compound  space group  case  theory  remark  result
alpha-quartz SiO₂  P3₂21  Pt interstitial defect (Ptᵢ), spin-polarized, total moment 0 μB at charge state +2 and 1 μB at charge state +1  DFT-HSE06  -  (2+/+) level relative to the valence band maximum 1.92 eV; (2+/+) level's depth below the conduction band minimum 5.90 eV
third intermediate in the aqueous cleavage of the Si-N bond of Si(NH2)F2-NH2 (a cluster model of silicon nitride) by F⁻  -  3 further explicit waters, etchant at 1 mol/L, associative path; at this point: adduct  ωB97M-V/SMD//B3LYP-D4  -  Si–N(leaving group) Wiberg bond index 0.42; q_IAO(central Si) 1.91 e; charge of the departing N atom in the intrinsic atomic orbital basis -0.79 e; Wiberg bond index of the newly formed Si–O bond 0.74
V_O–H complex with a single H in low-density a-InGaZnO₄ (density 5.53 g/cm³)  -  mean across 3 sites, each next to 2 In and 1 Ga, Fermi level at the bottom of the conduction band, with respect to ½O₂ and ½H₂  DFT-HSE06  a learned potential made the glass; not checked against measurements; some of its traps are shallow in r2SCAN, and may ionise in a larger cell  formation energy at charge -1 3.74 eV
amorphous Ga-Zn-O with Ga:Zn = 1:1  -  Zn atom (neighbours O at 1.87, 1.90 and 1.91 Å; nearest metal Ga at 3.03 Å; 2.11 Å from the defect) at an O vacancy (charge +1; the missing O was bonded to 1 Ga and 3 Zn; nearest metals Ga at 1.8 Å, Zn at 2.1 Å, Zn at 2.7 Å, Ga at 2.8 Å and Zn at 3.1 Å)  LAK on r2SCAN geometries  not checked against measurements; a learned potential made the glass; the isotropic part lacks core polarization; this form is never the stable one in HSE06  contact hyperfine coupling to the Zn-67 nucleus -6.8 MHz; ⁶⁷Zn HFC tensor principal value of least magnitude -1.4 MHz; principal ⁶⁷Zn HFCC (middle in magnitude) -8.8 MHz; largest-magnitude principal value of the ⁶⁷Zn hyperfine tensor -10.1 MHz
monoclinic HfO2  P21/c  Ti on Hf's site, charge -1, spin 1/2, about C1 symmetry, nucleus: Hf with 7 O at 2.07 to 2.26 Å, 3.42 Å from the atom with the most spin  DD-PBE0 on HSE06 geometries  -  site spin magnetisation (Voronoi-cell integration) 0.002 electrons
CH₃C(O)O/Ir(211)  -  -  r2SCAN+rVV10//rev-vdW-DF2  the same calculation in rev-vdW-DF2 missed its lab check  formation energy relative to CH₄(g), H₂O(g) and H₂(g) 0.77 eV
initially bare Al(100), after adsorbing 12.6 Cl per nm²  -  reaction Cl(g) → Cl(surface), 1.27 nm² cell  rev-vdW-DF2//r2SCAN+rVV10  r2SCAN+rVV10 missed its lab check; a rebuilt layer, which a real surface needn't reach  cumulative average reaction energy up to this coverage, starting from zero -3.64 eV
gaseous GaF2Br  -  name: bromodifluorogallium  ωB97M-V without VV10//ωB97X-D3(BJ)  not checked against measurements  mean electronic polarisability at zero frequency 6.84 Å^3
the aqueous cleavage of the In-O bond of In(OH)2(H2O)-OGa(OH)2(H2O) (a cluster model of an oxide of In, Ga, Zn or Sn, such as IGZO or ITO) by HCl  -  3 further explicit waters, etchant at 1 mol/L, its parts already together, a path on which the metal first binds the new group  LC-ωPBE-D3(BJ)/SMD//B3LYP-D4  this method missed its lab check; the metal has fewer neighbors than in many solids, so may react far more easily than its film; the metal may hold too few waters; ωB97M-V's barriers on metals are below measured ones; forms with a further bridge, which can be much lower, were left out  largest free energy barrier at 25 °C measured from the reactants or any preceding minimum 39.6 kJ/mol; log10 of the pseudo-first-order Eyring rate constant per bond in s⁻¹ at 25 °C and 1 mol/L preassociated etchant 5.9
CH₃CHC* → CH₂CHC* + H* on the Si-terminated NiSi₂(111) surface  -  -  optB88-vdW//rev-vdW-DF2  the same calculation in rev-vdW-DF2 missed its lab check  activation barrier relative to the adsorbed reactant 1.06 eV
fivefold-coordinated site on GaF₃(011̄2)  -  reaction Ga* + 3 F* + 2 Hhfac(g) → Ga vacancy + GaF(hfac)2(g) + 2 HF(g) at a top Ga atom (originally bonded to 5 F), 2.01 nm² slab cell  r2SCAN+rVV10  this method missed its lab check on which materials etch  overall reaction energy per atom removed 3.68 eV
beta-Si₃N₄  -  Ga substitutional on Si (Ga_Si), spin-polarized, total moment 1 μB at charge state 0 and 0 μB at charge state -1  DD-r2SCAN  such values missed their lab check  accepting-mode phonon energy ħΩ for charge state 0, along the 0/-1 configuration coordinate 55 meV; reorganization energy in charge state -1, from the optimized geometry of charge state 0 0.99 eV; S (q = -1, from the q = 0 geometry) 14; accepting-mode phonon energy ħΩ for charge state -1, along the 0/-1 configuration coordinate 64 meV; emission bandwidth at 0 K for electron capture by a center of charge 0 0.65 eV
dissociation of adsorbed RuO₃ into adsorbed RuO₂ and O on I-precovered Ru(0001) (5.9 I atoms per nm²)  -  slab cell with a surface area of 1.02 nm²  r2SCAN+rVV10//rev-vdW-DF2  the same calculation in rev-vdW-DF2 missed its lab check on clean surfaces' barriers; the saddle has no imaginary mode on a rigid slab; any barrier to entering the layer is left out  transition-state level on the energy profile, with the gas-phase reactant as zero -3.23 eV
gaseous Te(CF3)  -  name: (trifluoromethyl)tellurium  ωB97M-V without VV10//ωB97X-D3(BJ)  not checked against measurements  mean electronic polarisability at zero frequency 8.13 Å^3
reaction Ti(N(CH3)2)(Cp)* → Ti(Cp)* + N(CH3)2* on Si-terminated C54-TiSi2(111)  -  -  optB88-vdW//rev-vdW-DF2  the same calculation in rev-vdW-DF2 missed its lab check  activation barrier relative to the adsorbed reactant 0.49 eV
clean Ge(001)-(2×1)  -  reaction In (second layer) + Ge (top layer) → In (top layer) + Ge (second layer) (direct exchange between the top two layers; the two bonded atoms swap places directly, with no adatom or vacancy to help), in-plane supercell area 2.56 nm²  RPBE//r2SCAN+rVV10  not checked against measurements  barrier height with respect to an intermediate 0.39 eV; Ea,rev 0.86 eV; max(Ej − Ei) over all states i and later states j of the reaction path 0.46 eV
amorphous In-Zn-O with In:Zn = 1:1  -  Zn atom (bonded to 5 O; 3.98 Å from the defect) at interstitial H (charge -1; as H on metal; nearest metals Zn at 1.8 Å, In at 1.9 Å, Zn at 2.0 Å, Zn at 3.0 Å and In at 3.1 Å)  DFT-r2SCAN  such values missed their lab check; a learned potential made the glass; it may ionize in a larger cell; usually not the lowest form at this charge; the sign means little, as η is near 1  zinc-67 quadrupolar coupling C_Q -15.5 MHz; quadrupole asymmetry parameter η 0.97
(La, Al) co-substituted perovskite SrTiO₃ (2 La on Sr sites and 2 Al on Ti sites per 8 formula units)  -  one quasi-random cell, stress-free, space group Amm2  r2SCAN+rVV10  not checked against measurements  effective CN of Sr atoms 11.1; largest Sr displacement magnitude u_max from ideal positions 0.11 angstrom; average Ti–ligand bond length 1.947 angstrom; shortest Ti bond length 1.912 angstrom; effective CN of Ti atoms 6; largest Ti displacement magnitude u_max from ideal positions 0.04 angstrom
ZnO  -  Co substitutional on Zn (Co_Zn), charge +1, spin 2, about Cs symmetry, nucleus: O with 4 Zn at 1.95 to 1.98 Å, 4.96 Å from the atom with the most spin, mean of 3 alike  DFT-HSE06  -  oxygen-17 hyperfine interaction tensor eigenvalue closest to zero -0.11 MHz; oxygen-17 hyperfine interaction tensor eigenvalue with the middle absolute value -0.12 MHz; largest-magnitude principal value of the ¹⁷O hyperfine tensor -0.86 MHz; core contribution to the ¹⁷O Fermi contact term 0.14 MHz
amorphous indium gallium oxide (In:Ga = 1:1 in atomic ratio) with interstitial fluorine  -  total charge -1, fluoride configuration, first shell of F: 3 In at 2.17, 2.18 and 2.24 Å  DFT-r2SCAN  a learned potential made the glass  harmonic wavenumber of the highest localised defect vibration (host immobilised) 410 1/cm; Bader charge on that F atom -0.80 e
H interstitial in amorphous In-Ga-Zn-O (In:Ga:Zn = 1:4:1)  -  -  DFT-HSE06  a learned potential made the glass; not checked against measurements; the RPA puts such levels lower in energy; some of its traps are shallow in r2SCAN, and may ionise in a larger cell  σ over samples of E(+1/-1), each charge state at its most stable site 0.14 eV
MFM capacitor at 0 V (ferroelectric: tetragonal P4mm PbTiO₃ (001), both electrodes: Pt (001))  -  17 cation planes thick, ending in PbO, fcc Pt strained to fit the film, abrupt single-domain model, with Ca in place of all the outermost cations at its top interface, at the top electrode  LDA on r2SCAN+rVV10 geometries  the same calculation in r2SCAN+rVV10 missed its lab check; carriers spilled into the film in r2SCAN+rVV10, so barriers and fields reflect a pinned band edge, not the interface; includes any change in the interface's bonding  ΔΦB for electrons (P away from electrode − P toward electrode) 1.57 eV
CH₃CH(C)NCHCNC/Ni(111)  -  -  optB88-vdW//rev-vdW-DF2  the same calculation in rev-vdW-DF2 missed its lab check  formation energy relative to CH₄(g), NH₃(g) and H₂(g) 8.12 eV
SiO2 on Si(001)  -  added O atom (bonded to 1 H at 0.96 Å and 1 Si at 1.64 Å with an angle of 119°; 0.6 Å into the amorphous SiO2 from the interface) at a Si dangling bond (backed by three Si, a model of the Pb1 centre) with added OH (charge 0; 0.5 Å into the amorphous SiO2 from the interface) in a stack  r2SCAN ΔSCF on HSE06 geometries  atoms' shifts narrowly missed their lab check; one small model of the interface  ΔBE(O 1s) vs. the interior mean of defect-free amorphous SiO₂ -1.15 eV